Al5 Co2 Ir2 Rh1 [P4/mmm] by DFT-r2SCAN -> elastic tensor component C13 140.4 GPa, elastic tensor component C33 361.8 GPa, elastic tensor component C44 142.8 GPa, max. atomic spin moment ms 0.615 μ_B, Hill-averaged Poisson ratio 0.248, polycrystalline P-wave velocity 6.335 km/s
Ti2PtNiGe2 [R3m] by DFT-r2SCAN -> elastic tensor component C13 101.5 GPa, elastic tensor component C33 289.3 GPa, elastic tensor component C44 72.79 GPa, Hill-averaged Poisson ratio 0.297, polycrystalline P-wave velocity 5.583 km/s, transverse wave speed cT in a polycrystalline solid 3.002 km/s